Simulation summary

| formula | symmetry | system | method | remark | result |
|---|---|---|---|---|---|
| MnGa4 | No. 229 | +1.2% isotropic strain within the (001) plane | DFT (PBE) | doubtful | density of states within about 0.4 eV of the Fermi level 0.350 states/eV per atom |
| MoPt2Si3 | No. 26 | - | DFT (PBE) | - | density of states within about 0.4 eV of the Fermi level 0.206 states/eV per atom |
| ordered CoSn0.5Si0.5 | No. 44 | -3% isotropic strain within the (100) plane | DFT (PBE) | - | density of states within about 0.4 eV of the Fermi level 0.639 states/eV per atom; mean in-plane stress, positive in tension -9.597 GPa |
| NbW3S8 | No. 25 | applied [100]–[001] shear of +0.75% | GFN1-xTB (tight binding) | - | density of states within about 0.4 eV of the Fermi level 0.310 states/eV per atom; energy relative to the unstrained cell 0.201 meV/atom; shear stress 0.495 GPa |
| Ti3C2Ge MAX phase | - | +1.5% isotropic strain within the (0001) plane | DFT (PBEsol) | - | density of states within about 0.4 eV of the Fermi level 0.309 states/eV per atom; energy relative to the unstrained cell 6.880 meV/atom; mean in-plane stress, positive in tension 6.008 GPa |
| TaNb2C3 | No. 12 | Immm ordered phase | DFT (PBE) | - | density of states within about 0.4 eV of the Fermi level 0.355 states/eV per atom |
| ordered Ta0.5Nb0.5As0.375P0.625 | No. 6 | +1.6% [100] uniaxial strain | r2SCAN+rVV10 | - | density of states within about 0.4 eV of the Fermi level 0.205 states/eV per atom |
| SnZr2MoS8 | No. 156 | - | DFT-LDA | - | density of states within about 0.4 eV of the Fermi level 0.257 states/eV per atom |
| NbZrP | No. 62 | - | DFT (PBE) | - | density of states within about 0.4 eV of the Fermi level 0.593 states/eV per atom |
| Nb5O12 | No. 5 | - | r2SCAN meta-GGA | - | density of states within about 0.4 eV of the Fermi level 0.262 states/eV per atom |
| Nb2CN | No. 65 | Cmmm ordered phase | r2SCAN meta-GGA | - | density of states within about 0.4 eV of the Fermi level 0.382 states/eV per atom |
| Ge4Si5C3 | No. 156 | - | DFT-LDA | doubtful | density of states within about 0.4 eV of the Fermi level 0.125 states/eV per atom |